{"compound": "L12 Fe3Ga", "space_group": "Pm-3m", "method": "WC", "density of states within about 0.4 eV of the Fermi energy [states/eV per atom]": 0.691, "degree of spin polarisation around E_F [%]": -18.38, "maximum spin magnetic moment on a single atom [Bohr magnetons]": 2.318, "experiment": "Fe3Ga (Fm-3m): ordered moment 1.5 μB (for Fe, 298 K, site A)"}
{"compound": "Al1 Fe8", "space_group": "I4/mmm, tetragonal", "system": "Co_Fe center (next to 1 Al and 13 Fe), 1 in 24", "method": "r²SCAN+rVV10", "density of states within about 0.4 eV of the Fermi energy [states/eV per atom]": 0.678, "degree of spin polarisation around E_F [%]": -48.18, "total spin moment m_s of the cell [Bohr magnetons]": 60.2, "maximum spin magnetic moment on a single atom [Bohr magnetons]": 2.775}
{"compound": "Sn2 Ta1 Te8 V1", "space_group": "P2/m, monoclinic", "method": "rev-vdW-DF2", "density of states within about 0.4 eV of the Fermi energy [states/eV per atom]": 0.569, "degree of spin polarisation around E_F [%]": 18.29, "maximum spin magnetic moment on a single atom [Bohr magnetons]": 0.986}
{"compound": "In2 P1 Sb1", "space_group": "P-3m1, trigonal", "method": "r²SCAN+SOC", "density of states within about 0.4 eV of the Fermi energy [states/eV per atom]": 0.397}
{"compound": "Al5 Pd1 Y1", "space_group": "P4/mmm, tetragonal", "system": "neutral N_i center, 28-atom cell", "method": "DFT-PBEsol", "density of states within about 0.4 eV of the Fermi energy [states/eV per atom]": 0.298}
{"compound": "Pd2 Ti1", "space_group": "I4/mmm, tetragonal", "system": "Nb_Pd center, 1 in 18", "method": "DFT-HSE06", "density of states within about 0.4 eV of the Fermi energy [states/eV per atom]": 0.498}
{"compound": "Cu1 Ir4 P3 Y2", "space_group": "P-4m2, tetragonal", "method": "HISS", "density of states within about 0.4 eV of the Fermi energy [states/eV per atom]": 0.203}
{"compound": "Ti2Ru", "space_group": "I4/mmm", "system": "Mo substituting for Ti, 1 in 18", "method": "DFT-HSE06", "density of states within about 0.4 eV of the Fermi energy [states/eV per atom]": 0.643}
{"compound": "SrIrGaO6", "space_group": "P312", "system": "Zn substituting for Ga, 1 in 6", "method": "DFT-PBEsol", "density of states within about 0.4 eV of the Fermi energy [states/eV per atom]": 0.620}
{"compound": "Mo3 Ni4 Ru6 Ta3", "space_group": "Fmm2, orthorhombic", "method": "DFT-HSE06", "density of states within about 0.4 eV of the Fermi energy [states/eV per atom]": 0.643}
{"compound": "Ag3 Cu1 Sc2", "space_group": "P4mm, tetragonal", "method": "DFT-HSE06", "density of states within about 0.4 eV of the Fermi energy [states/eV per atom]": 0.299}
{"compound": "Pd12 Sn3 Ti1", "space_group": "P4/mmm, tetragonal", "system": "Ga_Sn center (site 2 of 2), 1 in 6", "method": "DFT-PBEsol", "density of states within about 0.4 eV of the Fermi energy [states/eV per atom]": 0.403}
{"compound": "Ag1 Al6 Cu1", "space_group": "Fm-3m, cubic", "method": "WC", "remark": "doubtful", "density of states within about 0.4 eV of the Fermi energy [states/eV per atom]": 0.386}
{"compound": "Ga6 La1 Rh1", "space_group": "P4/mmm, tetragonal", "system": "neutral Va_Rh center, 32-atom cell", "method": "DFT-PBEsol", "density of states within about 0.4 eV of the Fermi energy [states/eV per atom]": 0.342}
{"compound": "Sr2MgPd4Sb3", "space_group": "P-4m2", "method": "optB88-vdW", "density of states within about 0.4 eV of the Fermi energy [states/eV per atom]": 0.444}
{"compound": "Ti3FeAl3Si2", "space_group": "P31m", "system": "Ni substituting for Si, 1 in 6", "method": "DFT-PBEsol", "density of states within about 0.4 eV of the Fermi energy [states/eV per atom]": 0.669}
{"compound": "δ′-NbN", "system": "As_N center, 1 in 18", "method": "DFT-r2SCAN", "density of states within about 0.4 eV of the Fermi energy [states/eV per atom]": 0.222}
{"compound": "P4 Ru6 Sc1", "space_group": "P-6m2, hexagonal", "system": "neutral Va_Ru center (11-fold site), 33-atom cell", "method": "DFT-PBEsol", "density of states within about 0.4 eV of the Fermi energy [states/eV per atom]": 0.510}
{"compound": "CaIrInGa2Al", "space_group": "Pmma", "system": "Sr substituting for Ca, 1 in 4", "method": "r²SCAN+rVV10", "density of states within about 0.4 eV of the Fermi energy [states/eV per atom]": 0.250}
{"compound": "Ge1 Ru5 Sc6", "space_group": "Immm, orthorhombic", "method": "optPBE-vdW", "density of states within about 0.4 eV of the Fermi energy [states/eV per atom]": 0.453}
{"compound": "In6 Pt7 Rh1 Sc2", "space_group": "Pm, monoclinic", "method": "HSEsol", "remark": "doubtful: the cells may differ in a second way, such as a distortion that only some of them made, so their differences needn't come from the stated change", "density of states within about 0.4 eV of the Fermi energy [states/eV per atom]": 0.306}
{"compound": "Au4 Sc1 V1", "space_group": "P4/mmm, tetragonal", "system": "neutral Va_V center, 24-atom cell", "method": "DFT-r2SCAN", "density of states within about 0.4 eV of the Fermi energy [states/eV per atom]": 0.454, "degree of spin polarisation around E_F [%]": 10.81, "total spin moment m_s of the cell [Bohr magnetons]": 6.467, "maximum spin magnetic moment on a single atom [Bohr magnetons]": 2.450}
{"compound": "D019 Mg3Y", "space_group": "P63/mmc", "system": "neutral Mg-on-Y antisite, 24-atom cell", "method": "OFR2", "density of states within about 0.4 eV of the Fermi energy [states/eV per atom]": 0.708}
{"compound": "SrMgPdSi2", "space_group": "I-4m2", "method": "DFT (LDA)", "density of states within about 0.4 eV of the Fermi energy [states/eV per atom]": 0.355}
{"compound": "Mo3 Ti1", "space_group": "Fm-3m, cubic", "method": "DFT-PBEsol", "density of states within about 0.4 eV of the Fermi energy [states/eV per atom]": 0.780}
{"compound": "Y7Au2Te2", "space_group": "Imm2", "system": "Al substituting for Au, 1 in 6", "method": "r²SCAN+rVV10+SOC", "density of states within about 0.4 eV of the Fermi energy [states/eV per atom]": 0.848}
{"compound": "Mn3 N1 Pt1", "space_group": "P-4m2, tetragonal", "system": "neutral Va_Pt center, 40-atom cell", "method": "DFT-PBEsol", "density of states within about 0.4 eV of the Fermi energy [states/eV per atom]": 0.805, "degree of spin polarisation around E_F [%]": -1.46, "total spin moment m_s of the cell [Bohr magnetons]": 0.816, "maximum spin magnetic moment on a single atom [Bohr magnetons]": 2.696}
{"compound": "MgRh2Zn", "space_group": "P4/mmm", "method": "DFT-PBEsol", "density of states within about 0.4 eV of the Fermi energy [states/eV per atom]": 0.864}
{"compound": "Cl6 Cr1 Cs2 Pb1", "space_group": "I4/m, tetragonal", "system": "Ag_Pb center, 1 in 4", "method": "DFT-HSE06", "remark": "doubtful: the run may have ended in a false, metastable or unconverged electronic or spin state", "density of states within about 0.4 eV of the Fermi energy [states/eV per atom]": 0.090}
{"compound": "Ag1 Pd12 Y3", "space_group": "P4/mmm, tetragonal", "method": "TM", "density of states within about 0.4 eV of the Fermi energy [states/eV per atom]": 0.708}
{"compound": "Ag1 Pd7", "space_group": "Fm-3m, cubic", "system": "neutral Ag_Pd center (next to 2 Ag and 10 Pd), 32-atom cell", "method": "DFT-r2SCAN", "density of states within about 0.4 eV of the Fermi energy [states/eV per atom]": 1.267}
{"compound": "RuIrCu2Al8", "space_group": "C222", "method": "DFT-r2SCAN", "density of states within about 0.4 eV of the Fermi energy [states/eV per atom]": 0.356}